Computed values

compound & system & method & remark & (0/-1) charge transition level above the a-In$_3$GaZn$_2$O$_8$ VBM [eV] \\
\hline
C_O-H complex near the a-Al$_2$O$_3$/a-In$_3$GaZn$_2$O$_8$ interface & 2.3 Å deep in a-In$_3$GaZn$_2$O$_8$, measured from interface 1 & HISS & one site in one model; a metastable level in HSE06; the glass itself may hold the carrier; the same calculation in HSE06 missed its lab check & 2.84 \\
In on Hf's site near the interface of amorphous HfO2 on amorphous In3GaZn2O8 & 2.1 Å into the amorphous HfO2 from interface 2, at a site bonded to 7 O & r2SCAN & one site in one model; a metastable level in HSE06; the glass itself may hold the carrier; the same calculation in HSE06 missed its lab check & 0.08 \\